First-principles data

r²SCAN run on NiBiF5 [C2/c, monoclinic], all spins aligned parallel finished: magnetization M = 0.3 μB/atom
LDA+SOC run on UGeS [I4/mmm, tetragonal] finished: magnetization M = 0.3 μB/atom
rMGGAC run on FePd2Cu [I4/mmm, tetragonal], ↑↑↓↓ spin order finished: magnetization M = 0.0 μB/atom
GGA-PBEsol run on Co3PtCu [R3m], at 5 GPa finished: magnetization M = 1.1 μB/atom
LDA run on PdCo3 [P63/mmc, hexagonal], 120° spin structure finished: magnetization M = 0.0 μB/atom
r²SCAN run on C8H32B6CrO2 [P21/c, monoclinic] (remark: not the ground state; doubtful: the run may have ended in a false, metastable or unconverged electronic or spin state) finished: magnetization M = 0.0 μB/atom
AM05 run on Ir5Co [Amm2, orthorhombic], ↑↑↓↓ spin order finished: magnetization M = 0.0 μB/atom
r²SCAN run on MnZrO3 [R3c, rhombohedral], +1.5% biaxial strain parallel to (0001), zero out-of-plane strain finished: magnetization M = 0.0 μB/atom
r²SCAN+rVV10 run on MnRh2Pb4 [P4/mmm, tetragonal] (remark: not the ground state) finished: magnetization M = 0.0 μB/atom
r²SCAN run on CrSb2Se6 [R3, rhombohedral] finished: magnetization M = 0.2 μB/atom
r²SCAN+D3(BJ)-ATM run on C10H2CuF12O4 [P-1], at 1 GPa finished: magnetization M = 0.0 μB/atom
HSE run on α-MoCl4 [C2/m, monoclinic], lattice fixed to that of NbCl4 (remark: doubtful: the cells may be in different spin or electronic states, so their differences needn't come from the stated change) finished: magnetization M = 0.2 μB/atom